1. Mg2Pa2O7 [Fd-3m]: r²SCAN shear modulus G 73 GPa, modulus of elasticity 191 GPa
2. Tl2HgCdInTa3O14 [C2/c, no. 15]: r2SCAN+rVV10 shear modulus G 68 GPa, modulus of elasticity 180 GPa
3. BiZr2O2 [I4/mmm, no. 139]: r²SCAN shear modulus G 72 GPa, modulus of elasticity 185 GPa
4. SrB2S4 [Cccm]: r²SCAN shear modulus G 29 GPa, modulus of elasticity 72 GPa
5. CaYAlTiO6 [P21, no. 4]: r²SCAN shear modulus G 115 GPa, modulus of elasticity 290 GPa
6. NiSc2RuTe2 [I-42d, no. 122]: r2SCAN+rVV10 shear modulus G 61 GPa, modulus of elasticity 156 GPa
7. CsOH·3H2O [P21/c]: r2SCAN+rVV10 shear modulus G 5 GPa, modulus of elasticity 14 GPa
8. RaIn2Te4 [Cccm, no. 66]: r2SCAN+rVV10 shear modulus G 11 GPa, modulus of elasticity 28 GPa
9. Sc2Ir3Bi [P4/nmm, no. 129]: r²SCAN shear modulus G 33 GPa, modulus of elasticity 82 GPa
10. Al2SnS4 [P43212, no. 96]: r2SCAN+rVV10 shear modulus G 22 GPa, modulus of elasticity 52 GPa
11. LiCr4N5 [R-3m, no. 166]: r²SCAN shear modulus G 121 GPa, modulus of elasticity 302 GPa
12. Ca2Sn5Te8 [P4/mmm]: r²SCAN shear modulus G 15 GPa, modulus of elasticity 39 GPa
13. Ir [P63/mmc, no. 194]: r²SCAN shear modulus G 209 GPa, modulus of elasticity 529 GPa [experiment: Ir (Fm-3m): Young's modulus 520 GPa (291 K); Ir (fcc, Fm-3m): shear modulus 220 GPa]
14. BaYbS2 [R-3m]: r2SCAN+rVV10 shear modulus G 37 GPa, modulus of elasticity 92 GPa
15. Sr5LaV2O7N3 [P-1, no. 2]: r²SCAN shear modulus G 50 GPa, modulus of elasticity 122 GPa
16. FePd [P2/m, no. 10]: r²SCAN shear modulus G 43 GPa, modulus of elasticity 120 GPa
17. Sc2ZrS4 [I4/mmm]: r²SCAN shear modulus G 62 GPa, modulus of elasticity 153 GPa
18. Y2Hf2NbN6 [C2/m]: r²SCAN shear modulus G 134 GPa, modulus of elasticity 329 GPa
19. MoO3 [Pna21, no. 33]: r2SCAN+U shear modulus G 40 GPa, modulus of elasticity 88 GPa
20. CaNiGe [P4/nmm, no. 129]: r²SCAN shear modulus G 38 GPa, modulus of elasticity 95 GPa
21. ScTe2 [P-3m1]: r2SCAN+D4 shear modulus G 5 GPa, modulus of elasticity 15 GPa
22. tetragonal ZrOS [P4/nmm, no. 129]: r2SCAN+rVV10 shear modulus G 96 GPa, modulus of elasticity 246 GPa
23. Rh3As2Se4 [Pbca, no. 61]: r²SCAN shear modulus G 73 GPa, modulus of elasticity 186 GPa
24. BaBiSbO6 [P312]: r²SCAN shear modulus G 37 GPa, modulus of elasticity 97 GPa